Calculated properties

r2SCAN+rVV10 predicts that monoclinic HfO2(11-1) covered by orthorhombic AuSn4(010) has a shortest distance across of 2.14 Å and an interface dipole of 0.480 eV.

r2SCAN+rVV10 predicts that zircon-type HfSiO4(110) covered by bcc Mo(110) has a shortest distance across of 2.10 Å and an interface dipole of 0.126 eV.

r2SCAN+rVV10 predicts that orthorhombic PtO2(110) covered by fcc Au(100) has a shortest distance across of 2.12 Å and an interface dipole of -2.13 eV.

r2SCAN+rVV10 gives rhombohedral LaCuO2(01-12) covered by cubic PdCu3(100) a shortest distance across of 1.98 Å and an interface dipole of 1.81 eV.

r2SCAN+rVV10 gives rhombohedral B6As(10-11) covered by cubic Si(110) a shortest distance across of 1.98 Å and an interface dipole of -0.556 eV.

r2SCAN+rVV10 predicts that chalcopyrite CuAlTe2(001) covered by cubic Y3Al5O12(100) has a shortest distance across of 1.69 Å.

r2SCAN+rVV10 gives trigonal MgCl2(0001) covered by fcc Au(111) a shortest distance across of 3.27 Å and an interface dipole of 0.626 eV.

r2SCAN+rVV10 gives rhombohedral LiTaO3(11-20) covered by fcc Pd(100) a shortest distance across of 2.04 Å and an interface dipole of 0.312 eV.

r2SCAN+rVV10 gives Pm-3m NdZn(110) on Fd-3m ZnRh2O4(110) a shortest distance across of 2.21 Å and an interface dipole of -1.67 eV.

r2SCAN+rVV10 gives Im-3m Nb(100) on Ia-3d Y3Al5O12(100), fit 3 a shortest distance across of 1.91 Å and an interface dipole of 1.05 eV.

r2SCAN+rVV10 predicts that monoclinic CuNbO3(021) covered by cubic YIr2(111) has a shortest distance across of 2.17 Å and an interface dipole of -2.46 eV.

r2SCAN+rVV10 gives hexagonal SrCuAs(10-10) covered by hcp Er(0001) a shortest distance across of 2.55 Å and an interface dipole of -0.0824 eV.

r2SCAN+rVV10 gives P-3m1 Pr2O3(0001) on Fd-3m Si(111), fit 2 a shortest distance across of 1.69 Å.

r2SCAN+rVV10 gives cubic GeTe(110) covered by orthorhombic Ir2Si(010) a shortest distance across of 2.44 Å and an interface dipole of 0.491 eV.

r2SCAN+rVV10 gives tetragonal CuAlS2(101) covered by hexagonal VB2(10-11) a shortest distance across of 1.91 Å and an interface dipole of 0.0116 eV.

r2SCAN+rVV10 gives P-3m1 HfTe2(0001) on P-3m1 CaZn2P2(0001) a shortest distance across of 2.82 Å and an interface dipole of 0.0998 eV.